Simulation summary

formula & system & theory & remark & reaction barrier referenced to the separately adsorbed reactants [eV] \\
\hline
the reaction hfac* + O* → CF3C(O)CC(CF3)O* + OH* on Ru(0001) & hfac: hexafluoroacetylacetonate & RPBE//rev-vdW-DF2 & a much lower path may exist & 1.57 \\